First-principles data

HSE06 predicts that a Ni_i center in Al3InP4 in P-43m, #215 (chemically ordered alloy) (remark: a lower state may be missing; a charge may not be stable; this method missed its lab check) has a highest stable charge of 2 e. r2SCAN predicts that a free-standing (010) nanofilm (thickness 2.93 nm) of titanium disilicide in Cmcm, #63 (conduction along [100] at 300 K, partitioned by atomic-sphere projection weights, slab of 21 atomic layers cleaved to leave Si 1.99 Å above the underlying Ti plane on each face) has a share of the ballistic conductance (layer 1 from the top, Si) of 8.2 %, a share of the ballistic conductance (layer 2 from the top, Ti) of 11.4 %, a share of the ballistic conductance (layer 3 from the top, Si) of 1.0 %, a share of the ballistic conductance (layer 4 from the top, Si) of 0.7 %, a share of the ballistic conductance (layer 5 from the top, Ti) of 8.3 % and a share of the ballistic conductance (layer 6 from the top, Si) of 1.7 %. PBEsol on HSE06 geometries gives an O vacancy (charge 0; 2.3 Å into the amorphous SiO2 from the SiO2/Hf0.5Zr0.5O2 interface nearest the channel's lower face; nearest its centre are Si at 1.3 Å, Si at 1.6 Å and O at 2.3 Å) in a stack of Hf0.5Zr0.5O2/SiO2 (IL)/Si(001) (remark: atoms' shifts narrowly missed their lab check; one small model of the interface; includes a wider rearrangement of the stack) an initial-state O 1s binding-energy shift caused by the defect (one atom 2.8 Å from the defect's centre) of -0.66 eV, an initial-state O 1s binding-energy shift caused by the defect (one atom 2.9 Å from the defect's centre) of -0.20 eV, an initial-state O 1s binding-energy shift caused by the defect (one atom 3.1 Å from the defect's centre) of -0.12 eV, an initial-state O 1s binding-energy shift caused by the defect (one atom 3.4 Å from the defect's centre) of -0.02 eV, an initial-state Si 2p binding-energy shift caused by the defect (one atom 3.6 Å from the defect's centre) of 0.00 eV and an initial-state O 1s binding-energy shift caused by the defect (mean over 2 atoms 3.7 Å from the defect's centre) of 0.04 eV. B2GP-PLYP-D3(BJ)//ωB97X-D3(BJ) gives the gas-phase dissociative ionization e⁻ + YH(NEtMe)2 → YH(NEtMe) + NEtMe⁺ (rearranged) + 2 e⁻ (remark: not checked against measurements) a thermochemical threshold energy at 0 K of 8.90 eV. BEEF-vdW on rev-vdW-DF2 geometries predicts that an ordered monolayer of the phosphonic acid C4H11O3P (R-PO(OH)2 → RPO3* + H2, R = butyl) on bare (110)-oriented NiAl surface (remark: not checked against measurements; a small difference, which magnifies errors; at one density or more, the molecules pull a cation off the surface, and may etch it) has a reaction energy per added molecule (on going from 3.46 to 4.33 per nm², negative if favourable) of 0.9 eV. PBE0-D3(BJ) on r2SCAN+rVV10 geometries gives the reaction Si-C + CH3OH → Si-OCH3 + H-C of one molecule with one Si-C bond in amorphous silicon oxycarbide with 9% C and no H (modelled as Si42C10O64) (lowest found in a search over such bonds) (remark: barely checked against measurements; the glass is a bond-switching model; probably about 0.2 eV too low, to judge by coupled cluster on molecules) a transition-state energy (relative to the free gas and the empty glass) of 0.30 eV. ωB97X-D3(BJ) predicts that the gas-phase protolysis Ti(CH3)2Cp2 + HI → Ti(CH3)2CpI + CpH has a reaction entropy at 298 K and 1 bar of 59.2 J/(mol K) and a zero-point contribution to the reaction enthalpy of 1.7 kJ/mol. PBEsol predicts that the band of the rock of CH3 bonded to N (the 3rd highest in wavenumber of 4 such; one mode per cell) at the reacting site before the step NMe2* → MeN=CH2* + H* (earlier: NMe2 is adsorbed alone) on bare (110)-oriented Mo (lateral cell size 1.1 nm²) (remark: not checked against measurements) has an infrared intensity (per cell, field normal to the surface) of 0.0 km/mol. PBE0-D3(BJ) on r2SCAN+rVV10 geometries predicts that one NH3 molecule in amorphous TiSi2O6 (at one cell's lowest site, centred 2.3 Å from the nearest atom of the undisturbed glass, closest contact H to O 1.78 Å) (remark: not checked against measurements; a learned potential made the glass; bonds of the glass change; counted from a lower form of the glass) has a solution energy (from the free gas, negative if bound) of -1.34 eV. RPBE//rev-vdW-DF2 predicts that (CH3)3CNH2* on Cl-precovered Rh(111), 6.0 Cl nm⁻² (simulation cell of 1.01 nm² in the surface plane) (remark: the same calculation in rev-vdW-DF2 missed its lab check on clean surfaces) has an adsorption energy (negative if bound) of 0.08 eV and a change in adsorption energy from the clean surface (positive if weaker) of 0.39 eV. PBEsol predicts that the band of the Si-N stretch of NH2 bonded to Si (2 modes per cell) at the reacting site after the step N-H* + Si(nPr)(OMe)3 → N-Si(nPr)(OMe)2* + MeOH on β-Si3N4(0001) covered with NH2 (6.0 nm⁻²) and NH (6.0 nm⁻²) (lateral cell size 1.5 nm²) (remark: not checked against measurements; the product may have lower forms; rough, from few k-points) has an infrared intensity (per cell, summed over both in-plane directions) of 220 km/mol. PBEsol ΔSCF on r2SCAN+rVV10 geometries gives a C atom (bonded to 3 H and N; the lower in binding energy of 2 such) of intact adsorbed 1,3-dimethylimidazol-2-ylidene on hydroxylated monoclinic ZrO2(-111) surface (4.5 bridging OH/nm²) (surface coverage 0.75 nm⁻²) (remark: not checked against measurements; a bond of the surface opens) a core-level C 1s binding-energy shift (relative to C bonded to 3 H and N in gaseous IMe) of -0.89 eV. r2SCAN+rVV10 predicts that the band of the Si-O stretch of O bonded to Hf and Si (mixed with the Si-O stretch of OH bonded to Si; one mode per cell) at the reacting site after the step O-H* + HfCl4 → O-HfCl3* + HCl on 4H-SiC(0001), with one OH on each top Si atom (1.0 nm² cell) (remark: an idealized termination; the product may have lower forms) has a mean length of the stretching bonds of 1.624 Å, a Cartesian force constant between the bond's two atoms (along the bond) of 24.9 eV/Å² and a share of the named motion in the band of 52 %. r2SCAN+rVV10 gives the etch step (*O)2SiF2 + CF4(g) → (*O)SiF3 + *OCF3 (CF4 breaking the Si-O back bond; once the site has reacted with 1 HF) on a-SiO2 with a surface fluorine concentration of 4.1 at./nm² (site: Si, initial bonds: F 1.56 Å, F 1.57 Å, O 1.60 Å, O 1.60 Å, bond broken: 1.60 Å, cell area: 1.45 nm²) (remark: one patch of a glass that a learned potential made; one site of one small amorphous model; the surface is metastable, as it has a lower form) a Si-F distance at the transition state (a bond that the reaction forms) of 1.70 Å, a O-C distance at the transition state (a bond that the reaction forms) of 2.43 Å, a F-C distance at the transition state (a bond that the reaction breaks) of 2.27 Å and a Si-O distance at the transition state (a bond that the reaction breaks) of 1.72 Å. r2SCAN gives a Zn atom (bonded to 4 O; 3.87 Å from the defect) at an O vacancy holding one H (charge -1; as H on metal; the missing O was bonded to 2 In and 2 Zn; nearest metals Zn at 1.9 Å, In at 2.1 Å, Zn at 2.7 Å, In at 3.0 Å and Ga at 3.2 Å) in amorphous In-Ga-Zn oxide (In:Ga:Zn = 1:1:2) (remark: not checked against measurements; a learned potential made the glass; metals trap two of the electrons, and in HSE06 such forms are almost never as stable as charge +1; without the cell's charged background, about 0.2 eV higher per unit of positive charge; with the core hole its sign may differ) an initial-state Zn 1s binding-energy shift (relative to its element's mean in the defect-free film) of 0.19 eV and an initial-state Zn 1s binding-energy shift (relative to the same atom without the defect) of 0.01 eV. r2SCAN+rVV10 predicts that the reaction SiCl4(g) → SiCl3* + Cl* (dissociative adsorption; the two halves go to neighbouring atoms of two dimers in one row) at whichever two nearby dimer atoms give the lowest path (bare Ge and bare Ge) on 2×1 reconstruction of the clean Ge(001) surface (2.56 nm² slab cell) (remark: not checked against measurements) has an adsorption energy before reaction (negative if bound) of -0.43 eV, a reaction energy (from the separated reactants to the product) of -1.53 eV and a reaction energy (from the separated reactants to the product, at the best site found) of -1.74 eV.